Calculations on gaseous OsBr2⁺ (sextet, cation of: osmium dibromide) with B2GP-PLYP-D3(BJ)//ωB97X-D3(BJ) yield an electronic energy of the quartet relative to the sextet of 0.15 eV.
With B2GP-PLYP-D3(BJ)//ωB97X-D3(BJ), we obtain for gaseous Cr(PF3)⁻ (sextet, anion of: (trifluorophosphine)chromium) (remark: the quartet is spin-contaminated, so the true gap may differ much) an electronic energy of the quartet relative to the sextet of 0.46 eV.
With ωB97M-V//ωB97X-D3(BJ), we obtain for gaseous FeCl2(CO)2⁺ (sextet, cation of: dicarbonyldichloroiron) (remark: a ground state's spin is unsure) an electronic energy of the quartet relative to the sextet of 0.29 eV.
With B2GP-PLYP-D3(BJ)//ωB97X-D3(BJ), we obtain for gaseous MoCl(OEt)⁻ (sextet, anion of: chloro(ethoxo)molybdenum) an electronic energy of the quartet relative to the sextet of 0.38 eV.
Calculations on gaseous OsO⁺ (sextet, cation of: osmium monoxide) with PBE0-D3(BJ)//ωB97X-D3(BJ) (remark: a ground state's spin is unsure) yield an electronic energy of the quartet relative to the sextet of 0.17 eV.
Calculations on gaseous Fe(O2CH) (name: (formato)iron) with PBE0-D3(BJ)//ωB97X-D3(BJ) (remark: the quartet is spin-contaminated, so the true gap may differ much; a ground state's spin is unsure) yield an electronic energy of the quartet relative to the sextet of 0.41 eV.
Calculations on gaseous W(CO)(N2)⁺ (sextet, cation of: carbonyl(dinitrogen)tungsten) with B2GP-PLYP-D3(BJ)//ωB97X-D3(BJ) yield an electronic energy of the quartet relative to the sextet of 0.37 eV.
Calculations on gaseous W(CO)(PH3)⁺ (sextet, cation of: carbonyl(phosphine)tungsten) with ωB97M-V//ωB97X-D3(BJ) yield an electronic energy of the quartet relative to the sextet of 0.22 eV.